First-principles data

compound, case, functional, remark, "σ(E_f) over sites, q = +1 [eV]"
F_O defect in melt-quenched amorphous InGaZnO4 (quench rate: 3 K/ps), "Fermi level at the CB minimum, reservoirs ½F2 and ½O2", HSE06 (relaxed in HSE06), a learned potential made the glass; not checked against measurements; some sites trap no further electrons, 0.41